DFT results

iridium oxide (IrO<sub>2</sub>) (space group P4<sub>2</sub>/mnm, no. 136) (rutile-type structure, in tension along [100], other stresses relaxed) was studied in r2SCAN (remark: run without spin, though a magnetic state lies lower at the highest stress), where its min. Ir-O distance at max. stress (neighbors defined at zero strain) equals 2.01 Å and its length of the longest original Ir–O bond at the stress maximum equals 2.21 Å.

Within ωB97X-D3(BJ), gaseous IrO(OH)2 (name: dihydroxooxoiridium) is found to have a distance from the Ir centre to the nearest ligand O atom of 1.675 Å, a center-to-ligand d<sub>max</sub>(Ir–O) of 1.857 Å, a minimum O-Ir-O angle of 119 degrees and a max. bond angle O-Ir-O of 121 degrees.